Computed values

1. ordered In0.75Ga0.25Se (No. 156): PBE+D3(BJ) electron effective mass m* 0.07 m₀
2. ordered Ge0.5Si0.5O2 (No. 12), at p = 6 GPa: PBE electron effective mass m* 0.38 m₀
3. ordered Sc0.5In0.25Al0.25N (No. 8): PBE electron effective mass m* 0.53 m₀
4. Al3AsSb2 (No. 115): PBE electron effective mass m* 0.11 m₀
5. InP, biaxial ε∥ = +1.2%, (001) plane: LDA (remark: doubtful: the gap is so narrow that the bands may be inverted) electron effective mass m* 0.03 m₀ [measured: unstrained InP (F-43m): electron mass 0.077 m_e (conductivity)]
6. CdSn3O4, freestanding sheet: LAK electron effective mass m* 2.75 m₀
7. Ga2AlPAs2 (No. 119): LDA electron effective mass m* 0.08 m₀
8. CsRbSnF6 (No. 156), biaxial ε∥ = +1%, (10-10) plane: LDA electron effective mass m* 0.67 m₀
9. α-NaAlO2, biaxial ε∥ = -1.2%, (0001) plane: GLLB-SC electron effective mass m* 0.46 m₀
10. ScZnAlO4 (R3m), -3% biaxial strain in the (0001) plane: AM05 electron effective mass m* 0.42 m₀
11. PbSe (No. 139): MS2 electron effective mass m* 0.13 m₀ [measured: PbSe (NaCl type, Fm-3m): electron mass 0.3 m_e (300 K, density-of-states)]
12. KAuO2 (No. 63), -1% strain applied along the [001] axis: PBE (remark: doubtful: the k-points may have missed a band edge, or a crossing of bands) electron effective mass m* 1.25 m₀